DFT results

HfPtSe2Te2 (#156), neutral Pt vacancy, 24-atom supercell, elemental reference states by r²SCAN+rVV10 (remark: doubtful: it includes the strain energy of another functional's geometry) → E_f 3.5 eV
ordered BiSbSe1.5Te1.5 (#2), neutral Bi antisite on the Te site (3-fold site), 30-atom supercell, elemental reference states by r²SCAN+D4 (remark: doubtful: it includes the strain energy of another functional's geometry) → E_f 0.6 eV
ordered Ba0.5Sr0.5TiO3 (#8), neutral Ti vacancy (site 2 of 2), 30-atom supercell, elemental reference states by DFT-LDA (remark: doubtful: it includes the strain energy of another functional's geometry) → E_f 15.4 eV
BN, neutral B vacancy in a sheet, 32-atom cell, N-rich by MS2 (remark: doubtful: it includes the strain energy of another functional's geometry) → E_f 7.4 eV